First-principles data

When Mg-doped wurtzite ZnO with Mg on 50% of cation sites ((0001) film biaxially strained by 0%, one Zn24Mg24O48 SQS, P reversal in 48 f.u., lowest path found, path unconstrained) is calculated with HSE06 on r2SCAN+rVV10 geometries (remark: not checked against measurements), the ferroelectric switching barrier is 50.6 meV per formula unit.
When the first transition state in the aqueous oxidation of the Si-Si bond of Si(SiH3)(OH)2-SiH3 (a cluster model of silicon) by H2O2 (3 further explicit waters, etchant at 1 mol/L, multistep oxidation; at this point: Si-O forms and H transfer) is calculated with ωB97M-V/SMD//B3LYP-D4, the Si-Si Wiberg bond order (bond to the leaving group) is 0.91, the IAO partial charge of the central Si is 1.08 e, the leaving Si atom charge (IAO) is 0.31 e and the bond order (Wiberg) of the nascent Si–O bond is 0.36.
We ran PBEsol ΔSCF on r2SCAN+rVV10 geometries on a surface Ni atom (bonded to 6 Al and 3 Ni, and to S of the adsorbate; 0.2 Å below the adsorbate-free surface's top heavy atom; one of 2 alike) beside reacted SF4 (split into S (on Al and Ni), 2 × F (on Al and Ni) and 2 × F (on Al)) on bare NiAl (110) substrate (areal coverage of 1.08 per square nanometer) (remark: its lab check passed, but had no case like this; other products may be lower) and found that its Fermi-referenced Ni 2p3/2 XPS binding energy calibrated to a single measured peak is 852.67 eV and its Ni 2p3/2 core-level shift with respect to the substrate line is -0.20 eV.
When a single magnesium atom substituted into the molybdenum lattice 4.4 Å beneath the (110) face is calculated with RPBE on rescaled rev-vdW-DF2 geometries (remark: the same calculation in rev-vdW-DF2 missed its lab check on pure metals), the substitutional energy of Mg at the Mo site (μ_Mg and μ_Mo from the pure solids) is 0.75 eV.
When the Ga(Si)–H(i) center in zinc-blende Si0.5Ge0.5 (F-43m) (an ordered alloy, charge 0, atom: Ge with 1 H at 1.58 Å and 3 Si at 2.38 Å, 1.6 Å from the defect) is calculated with HSE06 ΔSCF on r2SCAN geometries (remark: such values missed their lab check; one k-point can split like atoms by about 0.3 eV), the Ge 2p core-level binding energy shift from the defect-free crystal is 0.41 eV.
When SiMe2(NMe2)2 adsorbed on amorphous Si3N4 with 4.3 NH2 and 4.3 NH per nm² (intact molecule, surface coverage 0.86 nm^-2) is calculated with RPBE-D3//r2SCAN+rVV10 (remark: not checked against measurements; one small patch, and a learned potential made the glass; the surface is metastable, as it has a lower form), the adsorption energy (negative if bound) is -0.81 eV.
When the reaction La(SiH3)Cl2⁺(g) → LaCl2(g) + SiH3⁺(g) is calculated with ωB97M-V//ωB97X-D3(BJ) (remark: not checked against measurements), the 0 K dissociation energy is 2.71 eV.
We ran DFT-r2SCAN on an In atom (bonded to 5 O; 3.41 Å from the defect) at an O vacancy holding one H (charge +1; as H on metal; the missing O was bonded to 1 In and 2 Ga; nearest metals Ga at 1.9 Å, In at 2.0 Å, Ga at 2.9 Å, In at 3.1 Å and Zn at 3.3 Å) in amorphous 1:2:1 indium-gallium-zinc oxide (remark: not checked against measurements; a learned potential made the glass; includes a lasting rearrangement of the glass; without the cell's charged background, about 0.2 eV higher per unit of positive charge; with the core hole its sign may differ) and found that its In 1s XPS binding energy shift (initial-state approximation) referenced to the mean of all In sites in the defect-free film is 0.34 eV and its initial-state chemical shift of the In 1s XPS binding energy from the same atom's defect-free value is 0.06 eV.
When gaseous CHF2CF2CH2 is calculated with ωB97M-V//ωB97X-D3(BJ) (remark: not checked against measurements), the adiabatic electron affinity (AEA) with the anion as a loose complex of fragments is 2.09 eV.
We ran transition-state theory on HSE06-D3(BJ)//r2SCAN+rVV10 on Hf(NO3)4 adsorbed on a full inhibitor layer of (dimethylamino)trimethylsilane (bound by SiMe3(NMe2) + H* → SiC3H9* + C2H7N; 2.8 per nm²), less one molecule per cell, on non-crystalline SiO2 with 4.1 surface OH groups per square nanometer (surface cell area 1.45 nm², p = 10 Pa) (remark: not checked against measurements; one patch of a glass that a learned potential made; the slab has a lower form; with estimated vibrations) and found that its log10 of the equilibrium site occupancy (fraction of sites) by the intact molecule at 250 °C, neglecting reactions is -8.4.
When an O atom (bonded to 4 In; 2.58 Å from the defect) at an O vacancy holding one H (charge -1; as H on metal; the missing O was bonded to 2 In and 1 Ga; nearest metals In at 2.0 Å, In at 2.0 Å, In at 3.4 Å, In at 3.4 Å and In at 3.5 Å) in amorphous In-Ga mixed oxide with a molar In-to-Ga ratio of 3:1 is calculated with DFT-r2SCAN (remark: such values missed their lab check; a learned potential made the glass; metals trap two of the electrons, and in HSE06 such forms are almost never as stable as charge +1), the nuclear quadrupole coupling constant C_Q of ¹⁷O is -1.92 MHz and the asymmetry parameter of the nuclear quadrupole interaction is 0.54.
We ran transition-state theory on rev-vdW-DF2//r2SCAN+rVV10 on the reaction RuO4 → RuO3* + O* at a full inhibitor layer of benzenethiol (bound by PhSH → C6H5* + S* + ½ H2; 1.9 per nm²) on bare Ru(0001) (1.57 nm² cell, gas at 10 Pa) (remark: not checked against measurements; other bonds change too; with estimated vibrations) and found that its log10 of the site-normalised net rate (s⁻¹) at 150 °C, parallel reactions not considered is 4.3, its log10 of the site-normalised net rate (s⁻¹) at 250 °C, parallel reactions not considered is 4.3 and its log10 of the site-normalised net rate (s⁻¹) at 350 °C, parallel reactions not considered is 4.2.
We ran LAK ΔSCF on r2SCAN geometries on a Zn atom (neighbours O at 1.94, 1.97 and 2.06 Å; nearest metal Zn at 3.19 Å; 1.72 Å from the defect) at an O vacancy (charge +2; the missing O was bonded to 3 In and 1 Zn; nearest metals Zn at 1.7 Å, In at 2.2 Å, In at 2.3 Å, Ga at 3.1 Å and Ga at 3.3 Å) in amorphous-phase InGaZnO4 (remark: not checked against measurements; a learned potential made the glass; includes a lasting rearrangement of the glass; without the cell's charged background, about 0.2 eV higher per unit of positive charge) and found that its Zn 2p core-level binding energy shift relative to the Zn average in the defect-free film is 1.21 eV.
When the reaction O-H* + HfCl4 → O-HfCl3* + HCl (first ligand exchange) on hydroxylated anatase TiO2(001), OH_t density = 4.7 nm⁻² (t = terminal) (surface supercell of 1.28 nm²) is calculated with HSE06-D3(BJ)//r2SCAN+rVV10 (remark: r2SCAN+rVV10 missed its lab check on barriers; a lower path may exist), the transition-state energy relative to the adsorbed state is 0.73 eV, the ΔE‡ measured from the infinitely separated reactants is -0.82 eV, the reverse activation barrier measured from the adsorbed final state is 0.47 eV and the overall activation energy, largest rise from any state to a later one, with desorption included is 0.73 eV.
When the V(O)–H(i) center in zinc oxide (ZnO) (total magnetic moment 0 μB for q = +3 and 1 μB for q = +2, metastable configuration at q = +2) is calculated with DFT-r2SCAN (remark: one charge is never the lowest (negative U); the pair isn't bound at some charges; such barriers missed their lab check, and real ones can be far lower), the classical activation energy for hole capture at charge +2, from the CC diagram is 0.01 eV.
When the isolated neutral Sr–Tc diatomic system (pair energy minus the sum of the isolated-atom energies, lowest state found) is calculated with scalar-relativistic LDA (remark: not checked against measurements), the interatomic potential energy U(r) at r = 0.7 Å is 795.5 eV, the interatomic potential energy U(r) at r = 0.8 Å is 492.3 eV, the interatomic potential energy U(r) at r = 0.9 Å is 304.5 eV, the interatomic potential energy U(r) at r = 1 Å is 188.4 eV, the interatomic potential energy U(r) at r = 1.1 Å is 117.1 eV and the interatomic potential energy U(r) at r = 1.2 Å is 73.08 eV.
When gaseous Mo(OMe)3⁻ (triplet, anion of: trimethoxomolybdenum) is calculated with r2SCAN-D4//ωB97X-D3(BJ) (remark: the singlet is spin-contaminated, so the true gap is probably about twice this), the Eel(S = 0) − Eel(S = 1) is 0.40 eV.
We ran RPBE on an ordered alloy with O on 1 of 16 Si sites in Si (Fd-3m) (neutral Si15O cell of symmetry Imm2, in shear on (111) along [11-2], other stresses relaxed) (remark: the cell distorts with no load, and only one orientation of that was followed) and found that its Cauchy shear stress at 21% shear strain is 6.12 GPa, its Cauchy shear stress at 24.5% shear strain is 6.39 GPa, its Cauchy shear stress at 28% shear strain is 6.47 GPa, its Cauchy shear stress at 31.5% shear strain is 6.44 GPa and its Cauchy shear stress at 35% shear strain is 5.78 GPa.
We ran ωB97M-V//ωB97X-D3(BJ) on the reaction Ga(SiH3)3(g) + e⁻ → Ga(SiH3)2(g) + SiH3⁻(g) (remark: not checked against measurements) and found that its Eth (thermochemical, 0 K) is 1.39 eV.
When a free-standing wurtzite (P6_3mc) GaN(0001) slab with 3 cation layers (bare, faces named by its polarization as cut) is calculated with one-shot HSE06 on r2SCAN+rVV10 orbitals and geometries (remark: not checked against measurements; the film left that phase as it relaxed, and what it became depends on the search), the surface excess energy per unit area relative to the parent crystal, averaged over both sides is 1.744 J/m2 and the E_rel (ref. bulk WZ, P63mc) is 637.2 meV per cation.
We ran DFT (LDA) on P42/nmc tetragonal HfO2, Mg on 3.12% of cation sites, compensating O vacancies on 1.56% of O sites (lattice-matched to the polar phase's (001) plane under +1% biaxial strain, own minimum-energy orientation, cation disorder from a single Hf31MgO63 SQS) (remark: not checked against measurements; the tetragonal cell is distorted, and is tetragonal only on average) and found that its orientationally averaged ε∞ is 5.05.
When a Pt(i) center in tungsten disilicide (WSi2) (I4/mmm) is calculated with RPBE on r2SCAN geometries (remark: not checked against measurements; may not be converged with the cell's size), the dissolution energy of Pt, referenced to bulk Pt is 3.88 eV.
We ran scalar-relativistic Hartree-Fock on the isolated neutral He–Bi diatomic system (energies in the center-of-mass system, collision at zero impact parameter, lowest state found) (remark: not checked against measurements) and found that its distance of closest approach at 1000 eV is 0.3158 Å and its distance of closest approach at 3000 eV is 0.1904 Å.
When a Si dangling bond backed by two C and one N near the nitrided SiO2/4H-SiC(11-20) interface (0.6 Å into the 4H-SiC from interface 1, total charge +1, reaction: Si-H + H in a bond of the channel → bare Si + H2) is calculated with DFT-r2SCAN (remark: one path at one site in one model; the bonds that change differ from those named; only H's modes are counted; the same calculation in HSE06 missed its lab check), the ZPE correction to the forward barrier (H) is -0.107 eV, the zero-point vibrational energy (ZPVE) correction to the forward barrier height, deuterium case is -0.075 eV, the ZPE correction to the reverse activation energy (H) is 0.004 eV, the change in reverse barrier height due to zero-point energy, D case is 0.003 eV, the zero-point energy contribution to ΔE of reaction, with hydrogen is -0.111 eV and the ZPE(final state) − ZPE(initial state), D isotope is -0.078 eV.